Computed values

Q: What does DFT-PBEsol give for tetragonal Y4CPb2 (I4/mmm, #139)?
A: The lowest q = 0 optical phonon frequency ν_opt (minus sign if imaginary) is 64.26 1/cm.

Task: estimate the HSE06+D3 result for triclinic C16H8F4I2N2O2 (P-1, #2).
Answer: calculated Eg (direct) 2.792 eV and hole effective mass mh* harmonically averaged over directions 1.607 m0

Task: estimate the DFT-PBEsol result for Rb2CdGeTe4 (I-42m).
Answer: average volume per atom 34.1 A^3/atom

Q: What does vdW-DF-cx give for trigonal Cd2MgSSe2 (P3m1, #156) (remark: doubtful: the gap is so narrow that the bands may be inverted)?
A: The hole effective mass mh* harmonically averaged over directions is 0.554 m0.

Task: estimate the DFT-PBEsol result for monoclinic TaAs2 (C2/m, #12) (+1.5% uniaxial strain along [010]).
Answer: energy difference ΔE with respect to the unstrained lattice 2.465 meV/atom and stress along the uniaxial loading direction (positive for tension) 2.953 GPa

Q: What does DFT-r2SCAN give for monoclinic SnZrSr2O6 (P21/c, #14) (remark: doubtful)?
A: The hole effective mass mh* harmonically averaged over directions is 2.457 m0.

Q: What does RS-DDH give for chalcopyrite GaAgS2 (+1.6% biaxial strain in the (110) plane, other dimensions held)?
A: The calculated electronic band gap is 2.08 eV.
In experiments on unstrained GaAgS2 (chalcopyrite, I-42d), the band gap is 2.73 eV (300 K).

Q: What does SCAN+rVV10 give for YTeS (Cm) (remark: doubtful: it includes the strain energy of another functional's geometry)?
A: The formation energy is -1.60 eV per atom.

Task: estimate the vdW-DF result for FeNi2Al4 (I4/mmm) (remark: doubtful: it includes the strain energy of another functional's geometry).
Answer: formation energy -0.44 eV per atom

Q: What does DFT-r2SCAN give for Li3LaAs2 (P-3m1)?
A: The hole effective mass mh* harmonically averaged over directions is 0.482 m0.

Task: estimate the DFT-HSE06 result for rhombohedral GaIn6N7 (R3, #146) (+2.4% uniaxial strain along [1-100]).
Answer: calculated Eg (direct) 0.631 eV

Task: estimate the DFT-PBEsol result for orthorhombic Mn2CdSSe2 (Imm2, #44) (on the lattice of CdZn2SSe2).
Answer: calculated electronic band gap 0.00 eV